DFT results

- Mg2SeTe in R-3m, -0.5% uniaxial strain along [1-100]: hybrid DFT (HSE06) calculated direct band gap 2.077 eV, strain energy 0.185 meV/atom, uniaxial stress σ (positive in tension) -0.471 GPa